Simulation summary

Compound	Symmetry	System	Theory	Remark	Result
ScInAlGaO6	R3	-1.5% biaxial strain in the (0001) plane	PET-OMat-S+D3(BJ) (machine-learned potential)	-	strain energy E$_s$ 6.155 meV atom⁻¹; mean biaxial stress (tension positive) -6.234 GPa
oldhamite (calcium sulfide)	-	+2% strain along [001], no Poisson relaxation	PBEsol	doubtful: it includes the strain energy of another functional's geometry	strain energy E$_s$ 10.22 meV atom⁻¹
wurtzite zinc sulfide	-	uniaxial [11$\bar{2}$0] strain of +2.4%	PET-OMAD-S (machine-learned potential)	-	strain energy E$_s$ 3.031 meV atom⁻¹; uniaxial normal stress (compression negative) 2.096 GPa
Nb3W2Mo2	Fmm2	+0.75% biaxial strain in the (001) plane	PET-OMat-S (machine-learned potential)	-	strain energy E$_s$ 1.908 meV atom⁻¹; mean biaxial stress (tension positive) 2.328 GPa